Calculated properties

Ca3Ag2Ga9 [Immm], temperature: 1200 by PET-MAD => difference between the largest and the smallest expansion along the cell's axes, from 300 K to 1200 K, in dynamics under a universal potential 12.4 10⁻⁶/K
TbYSb2 [P4/mmm], temperature: 1200 by PET-OMat => difference between the largest and the smallest expansion along the cell's axes, from 300 K to 1200 K, in dynamics under a universal potential 0.1 10⁻⁶/K
BeAl2SnAs4 [I-4], temperature: 1200 by PET-MAD => difference between the largest and the smallest expansion along the cell's axes, from 300 K to 1200 K, in dynamics under a universal potential 0.5 10⁻⁶/K
Ni4GaSi7 [P-43m], temperature: 1200 by PET-MAD => difference between the largest and the smallest expansion along the cell's axes, from 300 K to 1200 K, in dynamics under a universal potential 0.0 10⁻⁶/K